Computed values

formula, symmetry, system, method, remark, result
Mg2TiSiO6, R-3, R-3 order with 100% unlike pairs, GGA-PBEsol, doubtful, directional harmonic mean hole mass ⟨1/mh*⟩⁻¹ 2.720 m_0
rhombohedral Al₅P₃Sb₂, "R3m, rhombohedral", -, GGA-PBEsol, doubtful: the gap is so narrow that the bands may be inverted, directional harmonic mean hole mass ⟨1/mh*⟩⁻¹ 0.249 m_0
Zn2HfSnO6, R3, "-1.5% uniaxial strain along [0001], other dimensions held", GGA-PBE, -, directional harmonic mean hole mass ⟨1/mh*⟩⁻¹ 3.539 m_0; E(ε) − E(0) 2.166 meV per atom; uniaxial normal stress (compression negative) -3.543 GPa
rhombohedral GaScAl₂O₆, "R3, rhombohedral", "biaxial ε∥ = -1.5%, (0001) plane", DFT-LDA, -, directional harmonic mean hole mass ⟨1/mh*⟩⁻¹ 1.585 m_0
cubic RbCdF₃, "Pm3̄m, cubic", "+1.5% shear, axes [001] and [110]", GGA-PBEsol, doubtful, directional harmonic mean hole mass ⟨1/mh*⟩⁻¹ 1.017 m_0
orthorhombic Ba₃Ti₂O₇, "Fmm2, orthorhombic", -, GGA-PBE, doubtful, directional harmonic mean hole mass ⟨1/mh*⟩⁻¹ 1.361 m_0
monoclinic Mg₂SnGeN₄, "Pc, monoclinic", "biaxial ε∥ = +2%, (001) plane", GGA-PBEsol, -, directional harmonic mean hole mass ⟨1/mh*⟩⁻¹ 0.564 m_0; E(ε) − E(0) 7.592 meV per atom; mean in-plane stress σ∥ (positive = tensile) 4.873 GPa
monoclinic CuP₂, "P2₁/c, monoclinic", -, r2SCAN meta-GGA, doubtful, directional harmonic mean hole mass ⟨1/mh*⟩⁻¹ 0.414 m_0